Relaxed structures from a DFT study of the etch step (*Si)2(*SiH)Si(OH) + OH(g) → Si-O-Si, with the radical bridging the two atoms whose bond has parted (OH• breaking the Si-Si back bond) on Si(100)-(2×1), with one H on each dimer atom

They can include metastable forms and reference structures, such as a clean host or a free molecule. Learned potentials proposed many of the starting structures, and made any amorphous part.

A slab (H25O2Si56), relaxed in r2SCAN+rVV10 with the first 32 atoms held:
83
Lattice="10.8715 0 0 0 10.8715 0 0 0 25" pbc="T T F"
H 0.806 0.806 6.005
H 6.239 0.804 6
H 1.912 1.912 6.005
H 7.35 1.914 6
H 3.524 3.524 6.005
H 8.957 3.522 6
H 4.63 4.63 6.005
H 10.068 4.632 6
H 0.804 6.239 6
H 6.242 6.242 6.005
H 7.348 7.348 6.005
H 1.914 7.35 6
H 3.522 8.957 6
H 8.959 8.959 6.005
H 4.632 10.068 6
H 10.066 10.066 6.005
Si 0 0 6.928
Si 5.436 0 6.928
Si 2.718 2.718 6.928
Si 8.154 2.718 6.928
Si 0 5.436 6.928
Si 5.436 5.436 6.928
Si 2.718 8.154 6.928
Si 8.154 8.154 6.928
Si 4.077 1.359 8.287
Si 9.513 1.359 8.287
Si 1.359 4.077 8.287
Si 6.795 4.077 8.287
Si 4.077 6.795 8.287
Si 9.513 6.795 8.287
Si 1.359 9.513 8.287
Si 6.795 9.513 8.287
Si 5.462 2.69 9.637
Si 8.177 5.414 9.635
Si 2.688 5.472 9.645
Si 0.022 8.131 9.638
Si 5.398 8.186 9.648
Si 2.741 10.852 9.638
Si 8.135 0.028 9.65
Si 10.843 2.737 9.651
Si 1.365 1.342 10.935
Si 4.076 4.076 10.897
Si 6.794 6.798 10.903
Si 9.53 9.507 10.933
Si 6.792 1.357 11.089
Si 9.505 4.078 11.082
Si 1.354 6.817 11.094
Si 4.056 9.526 11.098
Si 10.87 0 12.242
Si 2.724 2.728 12.223
Si 5.45 5.417 12.202
Si 8.139 8.159 12.226
Si 5.426 0.007 12.492
Si 8.151 2.716 12.482
Si 10.858 5.45 12.47
Si 2.67 8.207 12.509
Si 9.597 1.269 13.719
Si 3.991 1.451 13.725
Si 1.423 4.015 13.694
Si 6.715 4.154 13.727
Si 4.172 6.732 13.651
Si 9.426 6.884 13.71
Si 6.858 9.436 13.725
Si 1.678 9.203 14.502
Si 0.501 2.227 14.921
Si 4.907 3.249 14.94
Si 3.211 4.981 14.885
Si 7.644 5.952 14.929
Si 5.93 7.638 14.933
Si 8.647 10.371 14.937
Si 2.233 0.577 15.028
Si 10.302 8.64 15.018
O 2.576 8.479 15.712
H 2.413 7.566 15.996
H 0.108 2.634 16.306
H 5.265 2.885 16.345
H 8.031 5.571 16.32
H 5.54 7.998 16.324
H 8.259 10.769 16.323
O 2.758 5.636 16.362
H 10.37 8.163 16.438
H 2.692 0.528 16.452
H 2.28 5.068 16.973

A slab (H25O2Si56, net moment 1 μB), relaxed in r2SCAN+rVV10 with the first 32 atoms held:
83
Lattice="10.8715 0 0 0 10.8715 0 0 0 25" pbc="T T F"
H 0.806 0.806 6.005
H 6.239 0.804 6
H 1.912 1.912 6.005
H 7.35 1.914 6
H 3.524 3.524 6.005
H 8.957 3.522 6
H 4.63 4.63 6.005
H 10.068 4.632 6
H 0.804 6.239 6
H 6.242 6.242 6.005
H 7.348 7.348 6.005
H 1.914 7.35 6
H 3.522 8.957 6
H 8.959 8.959 6.005
H 4.632 10.068 6
H 10.066 10.066 6.005
Si 0 0 6.928
Si 5.436 0 6.928
Si 2.718 2.718 6.928
Si 8.154 2.718 6.928
Si 0 5.436 6.928
Si 5.436 5.436 6.928
Si 2.718 8.154 6.928
Si 8.154 8.154 6.928
Si 4.077 1.359 8.287
Si 9.513 1.359 8.287
Si 1.359 4.077 8.287
Si 6.795 4.077 8.287
Si 4.077 6.795 8.287
Si 9.513 6.795 8.287
Si 1.359 9.513 8.287
Si 6.795 9.513 8.287
Si 8.134 0.025 9.647
Si 5.462 2.689 9.637
Si 10.845 2.739 9.647
Si 8.177 5.413 9.635
Si 2.69 5.472 9.647
Si 0.026 8.128 9.641
Si 5.398 8.184 9.65
Si 2.743 10.847 9.641
Si 1.374 1.354 10.924
Si 4.08 4.076 10.897
Si 6.794 6.795 10.902
Si 9.517 9.498 10.922
Si 6.793 1.355 11.087
Si 9.506 4.077 11.08
Si 1.359 6.815 11.099
Si 4.058 9.521 11.103
Si 10.83 0.041 12.208
Si 2.732 2.727 12.225
Si 5.458 5.41 12.206
Si 8.14 8.151 12.227
Si 5.431 0.002 12.491
Si 8.149 2.718 12.482
Si 10.862 5.444 12.469
Si 2.689 8.189 12.525
Si 9.582 1.284 13.728
Si 3.998 1.446 13.724
Si 1.428 4.011 13.696
Si 6.719 4.148 13.728
Si 4.183 6.721 13.652
Si 9.43 6.876 13.708
Si 6.862 9.43 13.727
Si 1.709 9.17 14.523
Si 0.506 2.217 14.917
Si 4.914 3.242 14.942
Si 3.219 4.975 14.886
Si 7.65 5.943 14.93
Si 5.937 7.629 14.936
Si 8.655 10.366 14.932
Si 2.236 0.562 15.015
Si 10.315 8.634 15.005
O 2.583 8.465 15.753
H 2.45 7.542 16.021
H 0.12 2.614 16.307
H 5.271 2.879 16.347
H 8.041 5.564 16.321
H 5.546 7.989 16.327
H 8.277 10.756 16.323
H 2.681 0.508 16.443
O 2.77 5.637 16.362
H 10.385 8.171 16.43
H 2.275 5.078 16.968

A slab (H25O2Si56), relaxed in r2SCAN+rVV10 with the first 32 atoms held:
83
Lattice="10.8715 0 0 0 10.8715 0 0 0 25" pbc="T T F"
H 0.806 0.806 6.005
H 6.239 0.804 6
H 1.912 1.912 6.005
H 7.35 1.914 6
H 3.524 3.524 6.005
H 8.957 3.522 6
H 4.63 4.63 6.005
H 10.068 4.632 6
H 0.804 6.239 6
H 6.242 6.242 6.005
H 7.348 7.348 6.005
H 1.914 7.35 6
H 3.522 8.957 6
H 8.959 8.959 6.005
H 4.632 10.068 6
H 10.066 10.066 6.005
Si 0 0 6.928
Si 5.436 0 6.928
Si 2.718 2.718 6.928
Si 8.154 2.718 6.928
Si 0 5.436 6.928
Si 5.436 5.436 6.928
Si 2.718 8.154 6.928
Si 8.154 8.154 6.928
Si 4.077 1.359 8.287
Si 9.513 1.359 8.287
Si 1.359 4.077 8.287
Si 6.795 4.077 8.287
Si 4.077 6.795 8.287
Si 9.513 6.795 8.287
Si 1.359 9.513 8.287
Si 6.795 9.513 8.287
Si 8.13 0.027 9.643
Si 5.46 2.7 9.64
Si 10.855 2.74 9.643
Si 8.157 5.422 9.643
Si 2.696 5.462 9.645
Si 0.029 8.132 9.639
Si 2.748 10.836 9.65
Si 5.412 8.17 9.652
Si 1.371 1.36 10.917
Si 4.089 4.089 10.916
Si 6.771 6.783 10.948
Si 9.52 9.516 10.906
Si 6.793 1.367 11.08
Si 9.5 4.075 11.056
Si 1.36 6.799 11.084
Si 4.072 9.488 11.104
Si 0.013 -0.001 12.228
Si 2.736 2.738 12.231
Si 8.159 8.16 12.217
Si 5.415 5.419 12.295
Si 5.429 0.008 12.474
Si 8.164 2.727 12.478
Si 10.849 5.443 12.455
Si 2.718 8.119 12.535
Si 1.393 3.995 13.636
Si 9.598 1.286 13.705
Si 4.003 1.447 13.724
Si 9.432 6.878 13.714
Si 6.881 9.456 13.689
Si 1.284 9.594 13.735
Si 6.746 4.141 13.755
Si 4.119 6.657 13.825
Si 2.211 0.524 14.946
Si 0.521 2.234 14.926
Si 5.97 7.684 14.926
Si 10.36 8.665 14.943
Si 8.663 10.37 14.937
Si 5.058 3.092 15.022
Si 7.655 5.965 14.959
Si 3.821 5.05 15.636
H 1.625 4.898 16.074
H 2.587 0.157 16.343
H 5.608 2.507 16.281
H 0.112 2.621 16.309
H 8.063 5.611 16.349
H 5.633 8.152 16.301
H 10.733 8.28 16.336
H 8.272 10.754 16.325
O 2.447 5.068 16.545
O 4.93 5.534 16.774
H 4.597 6.113 17.467

A slab (H25O2Si56, net moment 1 μB), relaxed in r2SCAN+rVV10 with the first 32 atoms held:
83
Lattice="10.8715 0 0 0 10.8715 0 0 0 25" pbc="T T F"
H 0.806 0.806 6.005
H 6.239 0.804 6
H 1.912 1.912 6.005
H 7.35 1.914 6
H 3.524 3.524 6.005
H 8.957 3.522 6
H 4.63 4.63 6.005
H 10.068 4.632 6
H 0.804 6.239 6
H 6.242 6.242 6.005
H 7.348 7.348 6.005
H 1.914 7.35 6
H 3.522 8.957 6
H 8.959 8.959 6.005
H 4.632 10.068 6
H 10.066 10.066 6.005
Si 0 0 6.928
Si 5.436 0 6.928
Si 2.718 2.718 6.928
Si 8.154 2.718 6.928
Si 0 5.436 6.928
Si 5.436 5.436 6.928
Si 2.718 8.154 6.928
Si 8.154 8.154 6.928
Si 4.077 1.359 8.287
Si 9.513 1.359 8.287
Si 1.359 4.077 8.287
Si 6.795 4.077 8.287
Si 4.077 6.795 8.287
Si 9.513 6.795 8.287
Si 1.359 9.513 8.287
Si 6.795 9.513 8.287
Si 8.13 0.027 9.642
Si 5.461 2.7 9.64
Si 10.855 2.739 9.641
Si 8.154 5.422 9.64
Si 2.697 5.462 9.644
Si 0.03 8.132 9.639
Si 5.412 8.171 9.652
Si 2.748 10.834 9.65
Si 1.372 1.36 10.916
Si 4.095 4.096 10.916
Si 6.775 6.786 10.947
Si 9.522 9.517 10.905
Si 9.494 4.075 11.049
Si 6.792 1.365 11.08
Si 1.367 6.802 11.084
Si 4.072 9.487 11.107
Si 2.752 2.73 12.221
Si 8.16 8.165 12.215
Si 0.013 10.87 12.229
Si 5.422 5.425 12.296
Si 10.829 5.459 12.434
Si 5.429 0.008 12.476
Si 8.165 2.722 12.474
Si 2.724 8.116 12.54
Si 1.326 3.946 13.581
Si 9.59 1.277 13.709
Si 4.006 1.449 13.728
Si 6.754 4.141 13.75
Si 9.431 6.885 13.715
Si 6.885 9.459 13.692
Si 1.287 9.592 13.734
Si 4.142 6.669 13.835
Si 2.211 0.523 14.943
Si 0.501 2.214 14.928
Si 5.979 7.69 14.923
Si 10.362 8.669 14.942
Si 8.66 10.37 14.935
Si 5.068 3.097 15.019
Si 7.66 5.965 14.956
Si 3.847 5.067 15.634
H 1.62 4.902 15.947
H 2.585 0.161 16.343
H 5.614 2.513 16.281
H 0.117 2.64 16.307
H 8.068 5.611 16.346
H 5.646 8.149 16.303
H 10.732 8.282 16.336
H 8.272 10.753 16.324
O 2.423 5.049 16.459
O 4.912 5.528 16.814
H 4.603 6.187 17.443

A slab (H25O2Si56, net moment 1 μB), relaxed in r2SCAN+rVV10 with the first 32 atoms held:
83
Lattice="10.8715 0 0 0 10.8715 0 0 0 27.5" pbc="T T F"
H 0.806 0.806 6.005
H 6.239 0.804 6
H 1.912 1.912 6.005
H 7.35 1.914 6
H 3.524 3.524 6.005
H 8.957 3.522 6
H 4.63 4.63 6.005
H 10.068 4.632 6
H 0.804 6.239 6
H 6.242 6.242 6.005
H 7.348 7.348 6.005
H 1.914 7.35 6
H 3.522 8.957 6
H 8.959 8.959 6.005
H 4.632 10.068 6
H 10.066 10.066 6.005
Si 0 0 6.928
Si 5.436 0 6.928
Si 2.718 2.718 6.928
Si 8.154 2.718 6.928
Si 0 5.436 6.928
Si 5.436 5.436 6.928
Si 2.718 8.154 6.928
Si 8.154 8.154 6.928
Si 4.077 1.359 8.287
Si 9.513 1.359 8.287
Si 1.359 4.077 8.287
Si 6.795 4.077 8.287
Si 4.077 6.795 8.287
Si 9.513 6.795 8.287
Si 1.359 9.513 8.287
Si 6.795 9.513 8.287
Si 8.128 0.022 9.641
Si 5.451 2.696 9.64
Si 10.861 2.736 9.647
Si 8.168 5.418 9.633
Si 2.695 5.457 9.64
Si 0.025 8.128 9.638
Si 5.409 8.179 9.643
Si 2.738 10.858 9.652
Si 4.083 4.089 10.917
Si 6.798 6.799 10.916
Si 9.517 9.511 10.906
Si 1.378 1.386 10.96
Si 6.778 1.349 11.075
Si 9.5 4.068 11.055
Si 1.358 6.79 11.077
Si 4.074 9.515 11.079
Si 5.458 5.42 12.226
Si 8.154 8.165 12.221
Si 0.01 10.859 12.219
Si 2.763 2.767 12.293
Si 10.825 5.452 12.444
Si 8.153 2.707 12.453
Si 2.711 8.155 12.474
Si 5.422 10.869 12.486
Si 1.244 3.904 13.649
Si 9.534 1.224 13.684
Si 6.748 4.142 13.712
Si 4.192 6.736 13.68
Si 9.427 6.882 13.714
Si 6.877 9.449 13.708
Si 1.283 9.582 13.722
Si 4.008 1.44 13.768
Si 2.197 0.495 14.948
Si 0.425 2.109 14.907
Si 7.645 5.94 14.927
Si 5.967 7.653 14.902
Si 10.367 8.656 14.936
Si 8.649 10.339 14.941
Si 5.036 3.188 14.984
O 1.96 4.791 15.08
Si 3.704 5.123 15.264
H 1.495 4.631 15.919
H 0.076 2.594 16.284
H 5.503 2.758 16.338
H 8.027 5.569 16.325
H 5.553 8.007 16.297
H 10.744 8.27 16.33
H 8.273 10.744 16.329
H 2.545 0.134 16.355
O 3.477 5.587 16.841
H 4.257 5.87 17.323

A slab (H25O2Si56, net moment 1 μB), relaxed in r2SCAN+rVV10 with the first 32 atoms held:
83
Lattice="10.8715 0 0 0 10.8715 0 0 0 27.5" pbc="T T F"
H 0.806 0.806 6.005
H 6.239 0.804 6
H 1.912 1.912 6.005
H 7.35 1.914 6
H 3.524 3.524 6.005
H 8.957 3.522 6
H 4.63 4.63 6.005
H 10.068 4.632 6
H 0.804 6.239 6
H 6.242 6.242 6.005
H 7.348 7.348 6.005
H 1.914 7.35 6
H 3.522 8.957 6
H 8.959 8.959 6.005
H 4.632 10.068 6
H 10.066 10.066 6.005
Si 0 0 6.928
Si 5.436 0 6.928
Si 2.718 2.718 6.928
Si 8.154 2.718 6.928
Si 0 5.436 6.928
Si 5.436 5.436 6.928
Si 2.718 8.154 6.928
Si 8.154 8.154 6.928
Si 4.077 1.359 8.287
Si 9.513 1.359 8.287
Si 1.359 4.077 8.287
Si 6.795 4.077 8.287
Si 4.077 6.795 8.287
Si 9.513 6.795 8.287
Si 1.359 9.513 8.287
Si 6.795 9.513 8.287
Si 8.127 0.023 9.642
Si 5.454 2.693 9.64
Si 8.19 5.408 9.648
Si 2.692 5.457 9.643
Si 0.022 8.124 9.639
Si 5.414 8.172 9.642
Si 2.733 10.867 9.641
Si 10.854 2.742 9.651
Si 1.366 1.375 10.944
Si 4.062 4.062 10.914
Si 6.795 6.782 10.915
Si 9.507 9.503 10.907
Si 6.787 1.36 11.079
Si 9.534 4.08 11.104
Si 1.355 6.791 11.084
Si 4.075 9.527 11.058
Si 5.42 5.413 12.219
Si 8.153 8.142 12.23
Si 10.863 10.862 12.218
Si 2.732 2.728 12.285
Si 2.702 8.185 12.446
Si 8.141 2.725 12.475
Si 0.029 5.437 12.53
Si 5.432 10.86 12.478
Si 4.191 6.803 13.604
Si 9.553 1.259 13.69
Si 4.012 1.407 13.75
Si 6.702 4.154 13.722
Si 9.432 6.87 13.735
Si 6.87 9.429 13.716
Si 1.271 9.587 13.718
Si 1.465 4.001 13.81
Si 0.458 2.164 14.903
Si 7.627 5.947 14.938
Si 5.924 7.646 14.924
Si 10.358 8.662 14.947
Si 8.651 10.358 14.937
Si 2.191 0.493 14.95
Si 5.038 3.113 15.013
Si 3.056 4.343 15.568
O 3.035 5.899 16.14
H 2.538 0.105 16.348
H 0.025 2.514 16.293
H 5.601 2.582 16.292
H 7.988 5.568 16.338
H 5.517 8.024 16.311
H 10.738 8.293 16.343
H 8.273 10.754 16.327
O 2.647 3.362 16.845
H 3.501 6.053 16.968
H 1.765 3.452 17.217
